First-principles data

formula  space group  case  method  remark  result
In4Se3  Pnnm  temperature: 600, bands: hse06, carriers: electrons, doping: 19  AMSET (r2SCAN's bands fitted to HSE06's, with spin-orbit coupling)  -  relative contribution of polar optical phonons to electron scattering in the pure crystal at 600 K 97 %; electron POP scattering rate at 600 K (undoped crystal) 82.1 per ps; S (AMSET, n_e = 10¹⁹ cm⁻³, T = 600 K) -193 μV K⁻¹
Ba2SrMoO6  P21/c  -  DFT-r2SCAN  -  calculated density 5.83 g/cm3; ΔE vs. competing phases -16 meV per atom; cohesion energy 5.72 eV atom⁻¹
ordered W0.5Mo0.5C  Pmm2  -  DFT-r2SCAN  -  cell volume per atom 10.4 Å3/atom
AlO6Ta2  P42/mnm  -  PBE0  -  net spin moment 0.00 μB/atom
Si5Ta6  Ibam  -  DFT-r2SCAN  -  bulk modulus 217 GPa
Lu2Hf2O7  C2/m  -  a fit to the RPA's screening (on r2SCAN's bands)  -  range-separation parameter μ 1.37 Å⁻¹
AlO9V3  C2/c  (1 0 0) face  DFT-r2SCAN  -  surface energy γ 0.71 J/m²
CsS2Sb  P21/c  (1 0 0) face  DFT-r2SCAN  -  ionization potential 4.87 eV
AsS5Sc5  C2/m  -  phonons alone in r2SCAN, at 300 K  -  electronic mean free path ℓ at T = 300 K from r²SCAN, with any spin–orbit coupling correction included 8.7 nm; ρ_ph(300 K) from r2SCAN with any SOC correction 25.67 μΩ cm
Al2C3Zr5  R-3m  -  linear response in r2SCAN  -  electron-phonon coupling strength 0.35
AlCoFe  P3m1  -  r2SCAN+DMFT at 600 K with a fixed double counting, paramagnetic, with an assumed rate for phonons  -  paramagnetic ρ_DMFT(600 K) 243 μΩ cm; paramagnetic DMFT Seebeck coefficient at 600 K -16 μV K⁻¹
FeMnNiS4  Imma  -  DFT-r2SCAN  -  enthalpy of formation -0.69 eV atom⁻¹
In2IrLa  Cmcm  gap: HSE06, wavelength: 193, period: 100, width: 30, height: 150  Meep, on PBEsol  -  extinction ratio of the wire-grid polariser at a wavelength of 193 nm 16.4 dB; WGP transmittance at 193 nm 29 %
C2TaTh  Pnma  -  DFT-r2SCAN  -  cell volume per atom 15.0 Å3/atom
Fe13Ga3  Pm-3m  (3 1 0) face  DFT-r2SCAN  -  surface energy γ 2.20 J/m²
La2NiO6Rh  P21/c  (0 0 1) face  DFT-r2SCAN  perhaps lowered by a distortion  surface energy γ 1.45 J/m²